Bi2Sb2S2Te3Se (Cm) | optB86b-vdW (remark: doubtful: it includes the strain energy of another functional's geometry) | E_mix (ref. BiSbSTe2 and BiSbSSe2, both Cm) 14.04 meV atom⁻¹